Computed values

HSE06 gives Al on Hf's site in a stack of monoclinic HfO2(010) between TiN(001) electrodes with 3.7 more O per nm² (3.3 Å from the electrode's outer plane at interface 1, in the monoclinic HfO2, at a site bonded to 6 O, 9.4×10¹³ per cm²) (remark: one site in one model; a hybrid's energy for a metal is a doubtful reference; not checked against measurements) an E^f with the electron chemical potential at the electrode Fermi level, referred to elemental fcc Al and hcp Hf of 1.49 eV.